DFT results

Σ83 (735)[11-2] symmetric tilt grain boundary in diamond-cubic C; PBEsol (remark: not checked against measurements); excess energy of the grain boundary per unit area 4.341 J m-2
the asymmetric 48.9° grain boundary (1 -4 0)/(-10 -2 7) (Σ51) in L12 Al3Sc; r2SCAN (remark: not checked against measurements); excess energy of the grain boundary per unit area 1.14 J m-2
Σ = 3 (771)/(113) asymmetrical tilt boundary about [1-10] in silicon with the diamond cubic structure; r2SCAN (remark: not checked against measurements); excess energy of the grain boundary per unit area 0.395 J m-2; BFV (boundary free volume per unit area) 0.04 angstrom
fcc Cu Σ51(117)[1-10] STGB; RPBE (remark: the same calculation in r2SCAN missed its lab check); excess energy of the grain boundary per unit area 0.654 J m-2